Simulation summary

crystal	system	functional	remark	core-level Hf 4f7/2 binding energy (from the vacuum level of the adsorbate-free surface, calibrated to one measured line) [eV]
hydroxylated monoclinic HfO2(-111), with 2.3 terminal OH, 2.3 bridging OH and 2.3 H2O per nm²	surface Hf atom (bonded to 6 O, and to 2 F of the adsorbate; 1.6 Å below the adsorbate-free surface's top heavy atom) beside reacted F2 (split into 2 × F (on Hf)), coverage 0.76 per nm²	PBEsol ΔSCF on r2SCAN+rVV10 geometries	its lab check passed, but had no case like this; its calibration, in a metal, may not carry over; other products may be lower; less sure for a transition metal in a compound	20.75